{"formula": "MoSeTe", "sg": "#186", "xc": "r2SCAN", "average electron effective mass [m_e]": 0.56}
{"formula": "NaLi3Ta2Nb2O12", "sg": "Cm", "xc": "PBE", "remark": "doubtful", "average electron effective mass [m_e]": 3.25}
{"formula": "Al5As4Sb", "sg": "I-4m2", "xc": "r2SCAN", "average electron effective mass [m_e]": 0.35}
{"formula": "Li3GaAlInO6", "sg": "#8", "xc": "r2SCAN", "average electron effective mass [m_e]": 0.47}